DFT results

At the DD-PBE0 on HSE06 geometries level, a B–B defect pair ($\mathrm{B_{C}}$–$\mathrm{B_{Si}}$) in 4H-SiC (4H polytype, charge -1, spin 1/2, on the hexagonal site of Si and the quasi-cubic site of C, about Cs symmetry) shows a total spin population on the B atoms of 0.56 electrons, a total spin population on the C atoms of 0.31 electrons and a total spin population on the Si atoms of 0.12 electrons. According to PBEsol on HSE06 geometries, a B vacancy ($\mathrm{V_{B}}$) in BN (F$\bar{4}$3m, No. 216) (charge -1, spin 1, about Cs symmetry) (remark: not a gapped ground state in this method) has a total spin population on the B atoms of 0.04 electrons and a total spin population on the N atoms of 1.96 electrons.